compound & symmetry & functional & result & experiment \\
\hline
rock-salt GeSe & Fm-3m & r2SCAN & Hill shear modulus 47.92 GPa; Young's modulus (Voigt–Reuss–Hill average) 114.4 GPa; second-order elastic constant C11 172.5 GPa; second-order elastic constant C12 7.13 GPa; second-order elastic constant C44 32.71 GPa; Hill-averaged Poisson ratio 0.194 & - \\
SnSi5Ge6 & P3m1 & GFN1-xTB (tight binding) & Hill shear modulus 33.57 GPa; Young's modulus (Voigt–Reuss–Hill average) 87.17 GPa; second-order elastic constant C11 120.0 GPa; second-order elastic constant C12 49.67 GPa; second-order elastic constant C13 43.71 GPa; second-order elastic constant C33 134.9 GPa & - \\
bcc Fe & Im-3m & SevenNet-l3i5 (machine-learned potential) & Hill shear modulus 56.68 GPa; Young's modulus (Voigt–Reuss–Hill average) 143.7 GPa; second-order elastic constant C11 134.7 GPa; second-order elastic constant C12 87.26 GPa; second-order elastic constant C44 100.2 GPa; Hill-averaged Poisson ratio 0.268 & shear modulus 81.4 GPa (polycrystal, 293 K, soft), Young's modulus 210 GPa (α, 293 K), C11 237 GPa (α, bcc, single crystal, 298 K), C12 141 GPa (α, bcc, single crystal, 298 K), C44 118 GPa (cubic, single crystal, 298 K, adiabatic), Poisson's ratio 0.279 (polycrystal) \\
Sc2GaN3 & I4/mmm & PBE & Hill shear modulus 134.0 GPa; Young's modulus (Voigt–Reuss–Hill average) 326.5 GPa; second-order elastic constant C11 390.6 GPa; second-order elastic constant C12 54.46 GPa; second-order elastic constant C13 130.6 GPa & - \\